First-principles data

| Compound | Space group | System | Functional | Remark | Result |
|---|---|---|---|---|---|
| InTaO3 | C2/m | - | r2SCAN + SOC | - | σ/τ at zero doping and T = 900 K 4e-05 ×10¹⁸ per Ω m s |
| TaFeIrGa | F-43m | 193Ir Mössbauer spectrum | r²SCAN | - | Ir quadrupole splitting -0.19 mm/s; electric field gradient (EFG) Vzz at iridium nuclei -1.22 ×10²¹ V/m²; EFG asymmetry parameter η at the Ir site 0.00 |
| Ti8IrPd3 | P4/mmm | Ir-193 Moessbauer spectrometry | r²SCAN | - | Ir quadrupole splitting -2.20 mm/s; electric field gradient (EFG) Vzz at iridium nuclei -14.3 ×10²¹ V/m²; EFG asymmetry parameter η at the Ir site 0.00 |
| NbV5Mo2 | I4/mmm | - | r²SCAN | - | modulus of rigidity 57.9 GPa; E-modulus 157 GPa; AU 0.77 |
| TiVFe | Cmcm | - | r2SCAN + SOC | - | Fe orbital moment for magnetization along the a axis 0.028 μ_B; Ti orbital magnetic moment (spin quantization axis along b) -0.009 μ_B; Fe orbital magnetic moment (spin quantization axis along b) 0.028 μ_B |
| NiCrV4O12 | P1 | - | r2SCAN+U shifted to the HSE06 gap | - | energy at which direct absorption first reaches 10 per micrometre 2.80 eV |
| Ba4Ir3TaO12 | R-3m | - | r2SCAN shifted to the HSE06 gap | - | direct-transition absorption coefficient α(589 nm) 29 per μm |
| MnGeO3 (manganese metagermanate) | Pmma | - | r2SCAN+U | - | hole effective mass along the a axis 2.4 m₀; effective hole mass parallel to b 15 m₀; c-axis hole mass mh,c 19 m₀ |
| FeCo3Pt4 | Pmma | - | r2SCAN + SOC | - | orbital moment of Fe for c-axis magnetisation 0.073 μ_B; Fe orbital moment for magnetization along the a axis 0.078 μ_B |
| ScZr2Mn | I4/mmm | - | r2SCAN + SOC | - | orbital moment of Mn for c-axis magnetisation -0.002 μ_B; Sc orbital moment for magnetization along the a axis -0.008 μ_B; Mn orbital moment for magnetization along the a axis 0.000 μ_B |
| C2H6KN4O4P | Fdd2 | - | r2SCAN+rVV10 | - | one-dimensional r.m.s. amplitude of vibration of potassium atoms at 0 K 0.066 Å; one-dimensional r.m.s. amplitude of vibration of carbon atoms at 0 K 0.058 Å; one-dimensional r.m.s. amplitude of vibration of phosphorus atoms at 0 K 0.048 Å; one-dimensional r.m.s. amplitude of vibration of oxygen atoms at 0 K 0.069 Å; one-dimensional r.m.s. amplitude of vibration of nitrogen atoms at 0 K 0.068 Å; one-dimensional r.m.s. amplitude of vibration of hydrogen atoms at 0 K 0.133 Å |
| VPd4Au | Pmmm | - | r2SCAN + SOC | - | orbital moment of V for c-axis magnetisation 0.011 μ_B; V orbital moment for magnetization along the a axis 0.018 μ_B |
| InGaP2(001) with an ErAs overlayer | - | - | r2SCAN with HSE06 band edges | this method failed a lab check: a barrier's change between two contacts on one III–V crystal; this method failed a lab check: a barrier's change between two nitrides or other such compounds on Si or Ge; 4f levels left out | barrier height ΦBn 0.76 eV; barrier height ΦBp 0.97 eV |
| CaFeB | P4/nmm | - | r2SCAN + SOC | - | orbital moment of Fe for c-axis magnetisation 0.020 μ_B; Fe orbital moment for magnetization along the a axis 0.040 μ_B |
| K2AuCl4 | P4/mmm | - | r2SCAN+rVV10 | - | electric field gradient (EFG) Vzz at gold nuclei 23.4 ×10²¹ V/m²; EFG asymmetry parameter η at the Au site 0.00 |
| Cs2HgGaI3 | Immm | - | r2SCAN+rVV10 | - | Hg quadrupolar coupling constant CQ (absolute value) 719 MHz; highest Hg NQR frequency 359 MHz |